First-principles data

r2SCAN meta-GGA predicts that La2MgZrO6 (P21/c) has a minimum Zr–O interatomic distance of 2.09 angstrom, a minimum Mg–O interatomic distance of 2.10 angstrom and a minimum La–O interatomic distance of 2.39 angstrom.
r2SCAN meta-GGA gives RhFeAs (P2$_{1}$/m) an electronic density of states at the Fermi level N(E$_{F}$) of 0.25 per eV per atom.
r2SCAN meta-GGA gives Na2LiRhH6 (P-3m1) a magnitude of the H quadrupole coupling constant of 0.068 MHz and a highest ν$_{NQR}$(H) of 0.054 MHz.
r2SCAN meta-GGA gives CaMgPd2In4 (Amm2) a B$_{0}$ of 73 GPa.
r2SCAN meta-GGA gives ZnCoGe (P4/nmm) a V$_{zz}$ at the Co nucleus of -2.22 ×10²¹ V/m², a quadrupole asymmetry parameter for cobalt of 0.00, a magnitude of the Co quadrupole coupling constant of 22.6 MHz, a highest ν$_{NQR}$(Co) of 4.84 MHz, a V$_{zz}$ at the Zn nucleus of -4.26 ×10²¹ V/m² and a quadrupole asymmetry parameter for zinc of 0.00.
r2SCAN+U gives NiHgSrF$_{6}$ (P$\bar{3}$1c) a hull distance of 53 meV atom⁻¹, a crystal density of 5.47 g/cm^3 and a formation enthalpy with spin-orbit coupling of -2.670 eV per atom.
r2SCAN meta-GGA gives Fe$_{5}$La$_{2}$C$_{4}$ (Fmmm) a volume per atom of 11.8 Å³ per atom.
r2SCAN + SOC gives B$_{8}$O (C2/m) a spin-orbit-induced spin splitting in the valence band of 0.00 meV, a k-linear spin-splitting coefficient of the valence band of 0.00 eV Å, a conduction-band spin splitting of 0.00 meV and a conduction-band spin-splitting coefficient α of 0.00 eV Å.